Crystal  Space group  System  Functional  Remark  Energy of substitution [eV]
iron palladium antimonide (FePd₅Sb)  P4/mmm  Fe-site Os, 1 in 4  DFT-PBEsol  -  1.98
barium titanium oxide (Ba₄Ti₃O₁₀)  Fmm2  O-site P (site 2 of 4), 1 in 20  SevenNet-0+D3(BJ) (machine-learned potential)  -  5.21
RuNiSi  P3m1  Zn substituting for Ni (next to 3 Ni, 6 Ru and 5 Si), 1 in 12  hybrid DFT (HSE06)  doubtful: it includes the strain energy of another functional's geometry  1.16
scandium niobium arsenide (ScNbAs)  P4/nmm  Sc-site Hf, 1 in 8  DFT (r2SCAN)  -  0.45
O₂Si  I4̄2d  Si-site Au, 1 in 16  DFT (r2SCAN)  -  12.58
La2Ni2Ga  C2/c  Cd substituting for Ga, 1 in 6  DFT (r2SCAN)  -  0.86
magnesium lead tin sulfide (MgPb₂SnS₄)  P1̄  Mg-site Bi, 1 in 4  optB88-vdW  doubtful  2.60
intermetallic SrPt₂Cd₄  P4₂/mnm  Pt-site Pd, 1 in 8  PET-OMat-S (machine-learned potential)  -  0.10